Calculated properties

Crystal & Symmetry & Method & Result \\
\hline
Ba$_{2}$PtCmO$_{6}$ & Fm$\bar{3}$m & r²SCAN & net magnetisation 6 μB per formula unit; net magnetization 0.46 T; P(E$_{F}$) 100 % \\
K$_{2}$CmF$_{6}$ & Immm & r²SCAN & net magnetisation 6 μB per formula unit; net magnetization 0.47 T \\
SrAlCmO4 & I4mm & r²SCAN & net magnetisation 0.00 μB per formula unit \\
Ca3Cm2Sb3O14 & P-1 & r²SCAN & net magnetisation 13 μB per formula unit; net magnetization 0.52 T; P(E$_{F}$) 100 % \\
Cm6ZrO12 & R-3 & r²SCAN & net magnetisation 40 μB per formula unit; net magnetization 1.67 T; P(E$_{F}$) 100 % \\
Na8CmO6 & P-1 & r²SCAN & net magnetisation 6 μB per formula unit; net magnetization 0.34 T \\
Ra$_{2}$CmRuO$_{6}$ & Fm$\bar{3}$m & r²SCAN & net magnetisation 4 μB per formula unit; net magnetization 0.30 T \\
EuCuCmTe$_{3}$ & Cmcm & r2SCAN+rVV10 & net magnetisation 7 μB per formula unit; net magnetization 0.46 T \\